monoclinic HfO2 in P21/c, Si on Hf's site next to Y on Hf's site by PBE0 => binding energy (positive if they attract) (Si_Hf(+1) + Y_Hf(-1) → Si_Hf–Y_Hf(0)) 0.74 eV, binding energy (positive if they attract) (Si_Hf(0) + Y_Hf(-1) → Si_Hf–Y_Hf(-1)) 0.44 eV
InGaZnO4 in P2/m, No. 10, Si_Ga–V_Zn complex, chemically ordered alloy by r2SCAN (remark: the host may rearrange around Si_Ga–v_Zn(+2); a lower state of Si_Ga–v_Zn(+2) may be missing; the host may rearrange around v_Zn(+1); a lower state of v_Zn(+1) may be missing) => binding energy (positive if they attract) (Si_Ga(+1) + v_Zn(+1) → Si_Ga–v_Zn(+2)) 0.13 eV
diamond cubic Si, V_Si–O_i complex by HSE06 (remark: the host may rearrange around v_Si(-2)) => binding energy (positive if they attract) (Fermi level at the conduction band's bottom) 1.59 eV
wurtzite AlN in P63mc, No. 186, B_Al–N_i complex by HSE06 => binding energy (positive if they attract) (Fermi level at the valence band's top) 1.64 eV, binding energy (positive if they attract) (Fermi level at mid-gap) 1.70 eV, binding energy (positive if they attract) (between neutral defects) 1.74 eV
wurtzite GaN, Sn_Ga–F_i complex by r2SCAN (remark: F_i can rearrange into a lower defect) => binding energy (positive if they attract) (Sn_Ga(+1) + F_i(0) → Sn_Ga–F_i(+1)) 0.33 eV, binding energy (positive if they attract) (Sn_Ga(+1) + F_i(-1) → Sn_Ga–F_i(0)) 0.81 eV
zinc-blende GaAs in F-43m, Mg on Ga's site next to N on As's site by HSE06 => binding energy (positive if they attract) (Mg_Ga(-1) + N_As(0) → Mg_Ga–N_As(-1)) 0.85 eV
HfZrO4 in Pc, No. 7, O_i–O_i complex, chemically ordered alloy by PBE0 (remark: the host may rearrange around O_i(+2)) => binding energy (positive if they attract) (O_i(0) + O_i(+2) → O_i–O_i(+2)) 0.43 eV
low quartz (SiO2), C_Si–K_i complex by HSE06 (remark: the host may rearrange around C_Si–K_i(-1); some electrons of C_Si(-2) may be the host's own; the host may rearrange around C_Si(-2); the host may rearrange around K_i(-1)) => binding energy (positive if they attract) (Fermi level at the conduction band's bottom) 1.87 eV
sinoite (Si2N2O), O_N–H_i complex by r2SCAN => binding energy (positive if they attract) (O_N(+1) + H_i(-1) → O_N–H_i(0)) 2.74 eV
θ-Al2O3 in C2/m, Hf on Al's site next to N on O's site by HSE06 (remark: the host may rearrange around Hf_Al–N_O(+3)) => binding energy (positive if they attract) (Fermi level at the valence band's top) -1.58 eV
zinc-blende GaP in F-43m, Zn on Ga's site next to Zn on Ga's site by HSE06 => binding energy (positive if they attract) (Fermi level at the valence band's top) 0.12 eV, binding energy (positive if they attract) (Fermi level at mid-gap) -0.35 eV, binding energy (positive if they attract) (Fermi level at the conduction band's bottom) -0.35 eV, binding energy (positive if they attract) (between neutral defects) 0.12 eV
monoclinic ZrO2, C_O–F_O complex by PBE0 (remark: the host may rearrange around C_O(+4)) => binding energy (positive if they attract) (C_O(+4) + F_O(+1) → C_O–F_O(+5)) -0.13 eV
wurtzite ZnO in P63mc, Cu on Zn's site next to interstitial Li by HSE06 => binding energy (positive if they attract) (Cu_Zn(0) + Li_i(+1) → Cu_Zn–Li_i(+1)) 0.16 eV, binding energy (positive if they attract) (Cu_Zn(0) + Li_i(+1) + e⁻ → Cu_Zn–Li_i(0)) 1.06 eV
hexagonal La2O3 in P-3m1, No. 164, Al_La–Sr_La complex by HSE06 (remark: the host may rearrange around Al_La–Sr_La(+1)) => binding energy (positive if they attract) (Al_La(+1) + Sr_La(0) → Al_La–Sr_La(+1)) 0.47 eV
anatase (TiO2), Al_Ti–N_O complex by HSE06 (remark: Al_Ti–N_O(+6) may not be converged; the host may rearrange around N_O(+7); N_O(+7) may not be converged) => binding energy (positive if they attract) (Al_Ti(-1) + N_O(+7) → Al_Ti–N_O(+6)) 1.86 eV
monoclinic Ga2O3, Ca_Ga–H_i complex by r2SCAN => binding energy (positive if they attract) (Ca_Ga(0) + H_i(+1) → Ca_Ga–H_i(+1)) 0.53 eV, binding energy (positive if they attract) (Ca_Ga(-1) + H_i(+1) → Ca_Ga–H_i(0)) 0.81 eV